DFT results

Task: estimate the PET-OMAD-S (machine-learned potential) result for LiTiRhPb (space group F-43m, cubic).
Answer: Voigt–Reuss–Hill shear modulus 39.39 GPa, E$_{Hill}$ 107.0 GPa, elastic tensor component C$_{11}$ 158.2 GPa, elastic tensor component C$_{12}$ 109.3 GPa, elastic tensor component C$_{44}$ 54.17 GPa and Hill-averaged Poisson ratio 0.358

Task: estimate the PET-OMat-S (machine-learned potential) result for Ru$_{4}$RhAl$_{5}$ (space group P4/mmm, tetragonal).
Answer: Voigt–Reuss–Hill shear modulus 99.82 GPa, E$_{Hill}$ 255.5 GPa, elastic tensor component C$_{11}$ 295.8 GPa, elastic tensor component C$_{12}$ 141.0 GPa, elastic tensor component C$_{13}$ 142.3 GPa and elastic tensor component C$_{33}$ 298.9 GPa

Task: estimate the PET-OMat-S (machine-learned potential) result for Ba2Ga4TeSe7 (space group Pm).
Answer: Voigt–Reuss–Hill shear modulus 13.01 GPa, E$_{Hill}$ 33.00 GPa, maximum phonon frequency at Γ (simulation cell) 270.6 cm^-1, formation energy referenced to the Cccm phases of BaGa$_{2}$Te$_{4}$ and BaGa$_{2}$Se$_{4}$ 5.518 meV/atom, Hill-averaged Poisson ratio 0.269 and aggregate compressional wave velocity V$_{P}$ 2.961 km s⁻¹

Q: What does PET-MAD-S 1.6 (machine-learned potential) give for Fr$_{2}$CsK$_{3}$Br$_{6}$ (space group C2/m, monoclinic)?
A: The Voigt–Reuss–Hill shear modulus is 6.37 GPa, the E$_{Hill}$ is 16.17 GPa, the maximum phonon frequency at Γ (simulation cell) is 113.2 cm^-1, the formation energy referenced to the R-3m phases of FrKBr$_{2}$ and CsKBr$_{2}$ is -3.763 meV/atom, the Hill-averaged Poisson ratio is 0.269 and the aggregate compressional wave velocity V$_{P}$ is 2.319 km s⁻¹.

Q: What does PET-OMAD-S (machine-learned potential) give for AlIn2As3 (space group P6322)?
A: The Voigt–Reuss–Hill shear modulus is 15.34 GPa, the E$_{Hill}$ is 42.90 GPa, the maximum phonon frequency at Γ (simulation cell) is 211.9 cm^-1, the formation energy referenced to the P63/mmc phases of AlAs and InAs is 52.96 meV/atom, the Hill-averaged Poisson ratio is 0.398 and the aggregate compressional wave velocity V$_{P}$ is 3.825 km s⁻¹.

Task: estimate the GFN1-xTB (tight binding) result for Al$_{4}$BAs$_{5}$ (space group R3m, rhombohedral).
Answer: Voigt–Reuss–Hill shear modulus 26.45 GPa, E$_{Hill}$ 71.42 GPa, elastic tensor component C$_{11}$ 116.4 GPa, elastic tensor component C$_{12}$ 64.31 GPa, elastic tensor component C$_{13}$ 51.13 GPa and elastic tensor component C$_{33}$ 150.9 GPa

Task: estimate the PET-OMAD-S (machine-learned potential) result for In$_{2}$Ga$_{2}$AlAs$_{5}$ (space group I-4m2, tetragonal).
Answer: Voigt–Reuss–Hill shear modulus 29.79 GPa, E$_{Hill}$ 76.65 GPa, elastic tensor component C$_{11}$ 107.7 GPa, elastic tensor component C$_{12}$ 25.06 GPa, elastic tensor component C$_{13}$ 46.50 GPa and elastic tensor component C$_{33}$ 86.95 GPa

Task: estimate the PBEsol result for Ga$_{2}$S$_{2}$Se (space group Imm2, orthorhombic).
Answer: Voigt–Reuss–Hill shear modulus 22.67 GPa, E$_{Hill}$ 55.89 GPa, Hill-averaged Poisson ratio 0.233, aggregate compressional wave velocity V$_{P}$ 3.918 km s⁻¹ and aggregate shear-wave velocity V$_{S}$ 2.313 km s⁻¹